a capacitor at V = 0 (film: wurtzite GaN (0001), both electrodes: ZrN (111) with N termination) (monodomain film of 8 cation layers, rocksalt ZrN electrodes strained to the film lattice, sharp interfaces, layer index increasing along P) was studied in r²SCAN+rVV10 (remark: not checked against measurements), where its out-of-plane polar shift between the cation and anion sublattices at cation layer 7 equals 0.65 angstrom and its out-of-plane polar shift between the cation and anion sublattices at cation layer 8 equals 0.65 angstrom.

Within r²SCAN+rVV10, a capacitor at V = 0 (film: wurtzite AlN (0001), both electrodes: IrO2 (101) with O termination) (8 cation planes thick, rutile IrO2 strained to fit the film, single domain, planes counted from the interface that the polarization points away from) (remark: not checked against measurements; an electrode reconstructed; an interface reacted) is found to have an out-of-plane polar shift between the cation and anion sublattices at cation layer 7 of 0.58 angstrom and an out-of-plane polar shift between the cation and anion sublattices at cation layer 8 of 0.58 angstrom.

a shorted capacitor of wurtzite AlN (0001) between C-ended TaC(111) electrodes (8 cation planes thick, rock-salt TaC strained to fit the film, abrupt single-domain model, planes counted from the interface that the polarization points away from) was studied in r²SCAN+rVV10 (remark: not checked against measurements), where its out-of-plane polar shift between the cation and anion sublattices at cation layer 7 equals 0.61 angstrom and its out-of-plane polar shift between the cation and anion sublattices at cation layer 8 equals 0.61 angstrom.

a short-circuited SrNbO3(001)/wurtzite Al0.67Sc0.33N(0001)/SrNbO3(001) capacitor with SrO-terminated electrodes (8 cation planes thick, ordered alloy with zigzag chains of the rarer cation, cubic perovskite SrNbO3 strained to fit the film, abrupt single-domain model, planes counted from the interface that the polarization points away from) was studied in r²SCAN+rVV10 (remark: not checked against measurements; an electrode reconstructed), where its out-of-plane polar shift between the cation and anion sublattices at cation layer 7 equals 0.36 angstrom and its out-of-plane polar shift between the cation and anion sublattices at cation layer 8 equals 0.25 angstrom.

a wurtzite Al0.67Sc0.33N(0001) capacitor with short-circuited Pt(111) electrodes (8 cation planes thick, ordered alloy with zigzag chains of the rarer cation, fcc Pt strained to fit the film, abrupt single-domain model, with 1/3 N removed and 1/3 O added for each outermost cation at its top interface, polarized toward the top interface, planes counted from the interface that the polarization points away from) was studied in r²SCAN+rVV10 (remark: not checked against measurements), where its out-of-plane polar shift between the cation and anion sublattices at cation layer 7 equals 0.49 angstrom.

Within r²SCAN+rVV10, a short-circuited Pt(001)/PbTiO3(001)/Pt(001) capacitor with a tetragonal P4mm film (17 cation planes thick, ending in PbO, fcc Pt strained to fit the film, abrupt single-domain model, with Sr in place of all the outermost cations at its top interface, polarized away from the top interface, planes counted from the interface that the polarization points away from) (remark: not checked against measurements) is found to have an out-of-plane polar shift between the cation and anion sublattices at cation layer 7 of 0.42 angstrom, an out-of-plane polar shift between the cation and anion sublattices at cation layer 8 of 0.31 angstrom, an out-of-plane polar shift between the cation and anion sublattices at cation layer 9 of 0.41 angstrom, an out-of-plane polar shift between the cation and anion sublattices at cation layer 10 of 0.31 angstrom, an out-of-plane polar shift between the cation and anion sublattices at cation layer 11 of 0.41 angstrom and an out-of-plane polar shift between the cation and anion sublattices at cation layer 12 of 0.31 angstrom.

a capacitor at V = 0 (film: wurtzite Al0.67Sc0.33N (0001), both electrodes: CoSi2 (111) with Si termination) (8 cation planes thick, ordered alloy with zigzag chains of the rarer cation, fluorite-type CoSi2 strained to fit the film, abrupt single-domain model, polarized from bottom to top, with one N moved from the film's outermost layer into the electrode at the top interface, one per 83 Å², neutral cell, planes counted from the interface that the polarization points away from) was studied in r²SCAN+rVV10 (remark: not checked against measurements; an electrode reconstructed), where its out-of-plane polar shift between the cation and anion sublattices at cation layer 7 equals 0.50 angstrom and its out-of-plane polar shift between the cation and anion sublattices at cation layer 8 equals 0.59 angstrom.

Within r²SCAN+rVV10, a wurtzite Al0.67Sc0.33N(0001) capacitor with short-circuited Al(111) electrodes (10-cation-layer monodomain film, minority cations ordered in zigzag chains, sharp interfaces, fcc Al electrodes strained to the film lattice, layer index increasing in the direction of the polarization) (remark: not checked against measurements; an electrode reconstructed) is found to have an out-of-plane polar shift between the cation and anion sublattices at cation layer 7 of 0.51 angstrom, an out-of-plane polar shift between the cation and anion sublattices at cation layer 8 of 0.50 angstrom, an out-of-plane polar shift between the cation and anion sublattices at cation layer 9 of 0.50 angstrom and an out-of-plane polar shift between the cation and anion sublattices at cation layer 10 of 0.55 angstrom.

a short-circuited V(001)/PbTiO3(001)/V(001) capacitor with a tetragonal P4mm film (17 cation planes thick, ending in TiO2, bcc V strained to fit the film, abrupt single-domain model, planes counted from the interface that the polarization points away from) was studied in r²SCAN+rVV10 (remark: not checked against measurements; the electrode is strained by up to 7.9%), where its out-of-plane polar shift between the cation and anion sublattices at cation layer 7 equals 0.34 angstrom, its out-of-plane polar shift between the cation and anion sublattices at cation layer 8 equals 0.46 angstrom, its out-of-plane polar shift between the cation and anion sublattices at cation layer 9 equals 0.33 angstrom, its out-of-plane polar shift between the cation and anion sublattices at cation layer 10 equals 0.44 angstrom, its out-of-plane polar shift between the cation and anion sublattices at cation layer 11 equals 0.32 angstrom and its out-of-plane polar shift between the cation and anion sublattices at cation layer 12 equals 0.41 angstrom.

Within r²SCAN+rVV10, a wurtzite Ga0.67Sc0.33N(0001) capacitor with short-circuited Pt(111) electrodes (8-cation-layer monodomain film, minority cations ordered in zigzag chains, sharp interfaces, fcc Pt electrodes strained to the film lattice, layer index increasing in the direction of the polarization) (remark: not checked against measurements) is found to have an out-of-plane polar shift between the cation and anion sublattices at cation layer 7 of 0.59 angstrom and an out-of-plane polar shift between the cation and anion sublattices at cation layer 8 of 0.65 angstrom.

Within r²SCAN+rVV10, a capacitor at V = 0 (film: wurtzite AlN (0001), both electrodes: VN (111) with N termination) (monodomain film of 8 cation layers, rocksalt VN electrodes strained to the film lattice, sharp interfaces, layer index increasing along P) (remark: not checked against measurements; the electrode is strained by up to 5.6%; an electrode reconstructed) is found to have an out-of-plane polar shift between the cation and anion sublattices at cation layer 7 of 0.60 angstrom and an out-of-plane polar shift between the cation and anion sublattices at cation layer 8 of 0.63 angstrom.

Within r²SCAN+rVV10, a shorted capacitor of tetragonal (P4mm) BaTiO3 (001) between Rh(001) electrodes (17 cation planes thick, ending in BaO, fcc Rh strained to fit the film, abrupt single-domain model, planes counted from the interface that the polarization points away from) (remark: not checked against measurements) is found to have an out-of-plane polar shift between the cation and anion sublattices at cation layer 7 of 0.15 angstrom, an out-of-plane polar shift between the cation and anion sublattices at cation layer 8 of 0.15 angstrom, an out-of-plane polar shift between the cation and anion sublattices at cation layer 9 of 0.15 angstrom, an out-of-plane polar shift between the cation and anion sublattices at cation layer 10 of 0.15 angstrom, an out-of-plane polar shift between the cation and anion sublattices at cation layer 11 of 0.15 angstrom and an out-of-plane polar shift between the cation and anion sublattices at cation layer 12 of 0.15 angstrom.

a wurtzite Al0.86Sc0.14N(0001) capacitor with short-circuited Cu(111) electrodes (8-cation-layer monodomain film, minority cations ordered in zigzag chains, sharp interfaces, fcc Cu electrodes strained to the film lattice, layer index increasing in the direction of the polarization) was studied in r²SCAN+rVV10 (remark: not checked against measurements), where its out-of-plane polar shift between the cation and anion sublattices at cation layer 7 equals 0.55 angstrom and its out-of-plane polar shift between the cation and anion sublattices at cation layer 8 equals 0.60 angstrom.

a short-circuited Fe(001)/BaTiO3(001)/Fe(001) capacitor with a tetragonal P4mm film (17 cation planes thick, ending in BaO, bcc Fe strained to fit the film, abrupt single-domain model, planes counted from the interface that the polarization points away from) was studied in r²SCAN+rVV10 (remark: not checked against measurements), where its out-of-plane polar shift between the cation and anion sublattices at cation layer 7 equals 0.10 angstrom, its out-of-plane polar shift between the cation and anion sublattices at cation layer 8 equals 0.12 angstrom, its out-of-plane polar shift between the cation and anion sublattices at cation layer 9 equals 0.09 angstrom, its out-of-plane polar shift between the cation and anion sublattices at cation layer 10 equals 0.10 angstrom, its out-of-plane polar shift between the cation and anion sublattices at cation layer 11 equals 0.06 angstrom and its out-of-plane polar shift between the cation and anion sublattices at cation layer 12 equals 0.06 angstrom.

a shorted capacitor of tetragonal (P4mm) BaTiO3 (001) between Ir(001) electrodes (17 cation planes thick, ending in TiO2, fcc Ir strained to fit the film, abrupt single-domain model, planes counted from the interface that the polarization points away from) was studied in r²SCAN+rVV10 (remark: not checked against measurements), where its out-of-plane polar shift between the cation and anion sublattices at cation layer 7 equals 0.09 angstrom, its out-of-plane polar shift between the cation and anion sublattices at cation layer 8 equals 0.07 angstrom, its out-of-plane polar shift between the cation and anion sublattices at cation layer 9 equals 0.09 angstrom, its out-of-plane polar shift between the cation and anion sublattices at cation layer 10 equals 0.07 angstrom, its out-of-plane polar shift between the cation and anion sublattices at cation layer 11 equals 0.09 angstrom and its out-of-plane polar shift between the cation and anion sublattices at cation layer 12 equals 0.07 angstrom.

Within r²SCAN+rVV10, a wurtzite-phase Al0.67Sc0.33N (0001) layer between two grounded N-terminated WN (0001) contacts (8 cation planes thick, ordered alloy with zigzag chains of the rarer cation, NiAs-type WN strained to fit the film, abrupt single-domain model, planes counted from the interface that the polarization points away from) (remark: not checked against measurements; an electrode reconstructed) is found to have an out-of-plane polar shift between the cation and anion sublattices at cation layer 7 of 0.51 angstrom and an out-of-plane polar shift between the cation and anion sublattices at cation layer 8 of 0.58 angstrom.